{"formula": "KNa2P3O9", "sg": "#2", "case": "H_i center", "xc": "HSE", "transition level above valence band (+1/-1) [eV]": 4.09, "transition level below conduction band (+1/-1) [eV]": 3.07}
{"formula": "KNbS2", "sg": "P63/mmc", "case": "As on S's site", "xc": "r2SCAN with HSE06 band edges", "transition level above valence band (0/-1) [eV]": 0.06, "transition level below conduction band (0/-1) [eV]": 1.23}